First-principles data

crystal, space group, system, method, remark, result
Zr2TaNbO8F2, P2, (001) in-plane biaxial strain of +1.5%, DFT (r2SCAN), -, strain energy per atom 5.789 meV/atom; mean in-plane stress (negative in compression) 4.528 GPa
NiAs-type magnesium selenide, -, (0001) in-plane biaxial strain of +1%, MACE-MPA-0 (machine-learned potential), -, strain energy per atom 1.836 meV/atom; mean in-plane stress (negative in compression) 1.374 GPa
ZnMg3S3Se, R3m, (11-20) in-plane biaxial strain of +0.5%, SevenNet-l3i5+D3(BJ) (machine-learned potential), -, strain energy per atom 0.332 meV/atom; mean in-plane stress (negative in compression) 0.473 GPa
zinc-blende mercury selenide, F-43m, "-1.5% uniaxial deformation along [111], cell otherwise fixed", DFT (LDA), -, strain energy per atom 1.752 meV/atom; uniaxial stress σ (positive in tension) -1.336 GPa
SiGe3, R3m, (0001) in-plane biaxial strain of -1.5%, rev-vdW-DF2, -, strain energy per atom 5.535 meV/atom; mean in-plane stress (negative in compression) -2.635 GPa
TiPtAl, P63/mmc, +2.4% uniaxial strain along [11-20], EAM (force field), -, strain energy per atom 3.025 meV/atom; uniaxial stress σ (positive in tension) 2.557 GPa
wurtzite beryllium oxide, P6_3mc, [1-100] axis strained uniaxially by +2.4%, Tersoff (force field), -, strain energy per atom 5.716 meV/atom; uniaxial stress σ (positive in tension) 10.25 GPa
B3P2Sb, P3m1, "+1% biaxial strain in the (0001) plane, other dimensions held", DFT (PBEsol), -, strain energy per atom 3.008 meV/atom; mean in-plane stress (negative in compression) 3.519 GPa
monoclinic NiP2, C2/c, "+3% biaxial strain in the (010) plane, other dimensions held", GAM, -, strain energy per atom 19.76 meV/atom; mean in-plane stress (negative in compression) 6.848 GPa
strontium lead sulfide SrPb3S4, R-3m, "+1% uniaxial deformation along [1-100], cell otherwise fixed", Hartree-Fock+SOC, -, strain energy per atom 0.787 meV/atom; uniaxial stress σ (positive in tension) 0.853 GPa
rubidium copper hafnium sulfide Rb2Cu2HfS4, C222, [001] axis strained uniaxially by +1.5%, LDA+U, -, strain energy per atom 1.141 meV/atom; uniaxial stress σ (positive in tension) 1.114 GPa
Cd4Zn3S6Se, R3m, (0001) in-plane biaxial strain of -1%, SevenNet-l3i5 (machine-learned potential), -, strain energy per atom 1.419 meV/atom; mean in-plane stress (negative in compression) -0.957 GPa
lead silicide PbSi5, C2/m, "+2.4% biaxial strain parallel to (001), zero out-of-plane strain", DFT (PBEsol), -, strain energy per atom 14.31 meV/atom; mean in-plane stress (negative in compression) 3.998 GPa
CuAgB2S4, I-4, (100) in-plane biaxial strain of -1.2%, DFT (PBEsol), -, strain energy per atom 1.950 meV/atom; mean in-plane stress (negative in compression) -1.774 GPa
CsK2InCl6, R3, +2% biaxial strain in the (0001) plane, DFT (r2SCAN), -, strain energy per atom 1.969 meV/atom; mean in-plane stress (negative in compression) 0.451 GPa
sodium rhodium sulfide NaRhS2, P-3m1, "+2% uniaxial deformation along [11-20], cell otherwise fixed", DFT (r2SCAN), -, strain energy per atom 3.538 meV/atom; uniaxial stress σ (positive in tension) 3.144 GPa
sodium silver chloride NaAg4Cl5, I4/mmm, [001] axis strained uniaxially by -0.75%, r²SCAN+D4, -, strain energy per atom 0.190 meV/atom; uniaxial stress σ (positive in tension) -0.390 GPa
rock-salt ScS, Fm-3m, -1.5% uniaxial strain along [001], PET-MAD-S 1.6 (machine-learned potential), -, strain energy per atom 3.077 meV/atom; uniaxial stress σ (positive in tension) -3.812 GPa
Na2SnTeO6, R3, [0001] axis strained uniaxially by -2%, MACE-MPA-0 (machine-learned potential), -, strain energy per atom 1.441 meV/atom; uniaxial stress σ (positive in tension) -1.720 GPa
AcLaTl2Se2S2, P2/m, sheared by +1.5% between the [010] and [100] axes, SevenNet-l3i5 (machine-learned potential), -, strain energy per atom 0.449 meV/atom; σ_shear 0.295 GPa
zinc-blende AlP, F-43m, +1.5% biaxial strain in the (111) plane, GFN1-xTB (tight binding), -, strain energy per atom 4.160 meV/atom; mean in-plane stress (negative in compression) 2.064 GPa
MgZn3S2Se2, R3m, [0001] axis strained uniaxially by -1%, DFT (r2SCAN), -, strain energy per atom 0.722 meV/atom; uniaxial stress σ (positive in tension) -1.053 GPa
barium copper hafnium sulfide BaCu2HfS4, I222, [100] axis strained uniaxially by +2.4%, AM05, -, strain energy per atom 2.695 meV/atom; uniaxial stress σ (positive in tension) 1.589 GPa
Zr2N2S, P-3m1, "-2.4% uniaxial deformation along [0001], cell otherwise fixed", MACE-MPA-0+D3(BJ) (machine-learned potential), -, strain energy per atom 7.955 meV/atom; uniaxial stress σ (positive in tension) -7.463 GPa
In4AlAs4Sb, R3m, sheared by +2.25% between the [1-100] and [11-20] axes, DFT (r2SCAN), -, strain energy per atom 1.479 meV/atom; σ_shear 0.735 GPa
galena (lead sulfide), Fm-3m, (111) in-plane biaxial strain of -2%, WC, -, strain energy per atom 5.600 meV/atom; mean in-plane stress (negative in compression) -1.666 GPa
LiO (lithium peroxide), C2/m, [010] axis strained uniaxially by -3.6%, DFT (PBEsol), -, strain energy per atom 3.610 meV/atom; uniaxial stress σ (positive in tension) -3.253 GPa
chalcopyrite magnesium germanium phosphide, -, (100) in-plane biaxial strain of +1%, DFT (PBEsol), -, strain energy per atom 1.260 meV/atom; mean in-plane stress (negative in compression) 0.912 GPa
intermetallic Au3Cu, Pm-3m, sheared by +1.2% between the [110] and [001] axes, HISS, -, strain energy per atom 0.098 meV/atom; σ_shear 0.330 GPa
MgTl2SiSe4, I-42m, (001) in-plane biaxial strain of +2%, DFT (LDA), -, strain energy per atom 3.776 meV/atom; mean in-plane stress (negative in compression) 1.214 GPa
intermetallic PtAu2, C2/m, [100] axis strained uniaxially by -1.2%, DFT (r2SCAN), doubtful, strain energy per atom 0.542 meV/atom
cobalt aluminum silicide Co2Al2Si, P-3m1, [0001] axis strained uniaxially by +1%, MACE-MPA-0 (machine-learned potential), -, strain energy per atom 1.099 meV/atom; uniaxial stress σ (positive in tension) 2.682 GPa